r²SCAN+U run on Ag2WTcO6 in P21/c finished: largest atomic moment = 1.50 μB, magnetisation = 0.00 T, lead of parallel spins over the best other order = -143 meV per magnetic atom
r²SCAN+U run on Fe2MoO4 in I41/a finished: density = 5.55 g/cm³